First-principles data

When Cs1 Na2 O4 Si1 Tl1 [Ima2, no. 46] is calculated with r2SCAN+rVV10, the V/N is 16.7 Å³ per atom.
We ran r2SCAN meta-GGA on the (111) surface of PtAg3 [Pm-3m] and found that its adsorption energy of the undissociated H2S molecule with the r²SCAN meta-GGA is -0.71 eV.
When Ir1 Tm1 [Pm-3m, no. 221] (without spin polarization) is calculated with r2SCAN meta-GGA, the shear modulus G is 41.3 GPa and the elastic modulus is 114 GPa.
When Ag13 O37 Sb12 [R3, no. 146] (element: Ag, temperature: 600, vacancies: 0) is calculated with PET-OMat corrected by r2SCAN, by classical dynamics, the log₁₀ of the 600 K Ag self-diffusivity D* (defect-free lattice, may be an upper limit) is -5.30 log₁₀ of cm²/s and the activation energy for Ag diffusion in the perfect crystal from MD with a DFT-corrected potential is 0.12 eV.